DFT results

| Formula | Symmetry | Case | Functional | d_min(Cl-Nb) [Å] | d_min(Cl-Al) [Å] | Cl offset from the closest perfect-lattice Al position (a vacancy) [Å] |
|---|---|---|---|---|---|---|
| Al3Nb | I4/mmm | Cl bound to the Al vacancy, most stable Al vacancy site, Cl with 4 Nb and 8 Al neighbors | r2SCAN meta-GGA | 2.70 | 2.95 | 0.00 |